Simulation summary

Within EAM (force field), Cu6Ni2Pt3Co [Pmm2] (-1.2% biaxial strain parallel to (100)) is found to have an energy relative to the unstrained cell of 2.622 meV/atom and a mean in-plane stress, positive in tension of -2.992 GPa. Ga3InO6 [Cm] was studied in LDA (remark: doubtful), where its hole mass (harmonic mean over directions) equals 3.201 m_e. Within r2SCAN, Sn2Ba3 [P43212] (under uniaxial strain of -1% in the [001] direction) is found to have a mean transverse strain of 0.282 %. Within PBE+D3(BJ), MoWSe2Te2 [P3m1] (-1% biaxial strain parallel to (0001)) is found to have a hole mass (harmonic mean over directions) of 1.136 m_e, an energy relative to the unstrained cell of 2.808 meV/atom and a mean in-plane stress, positive in tension of -1.970 GPa.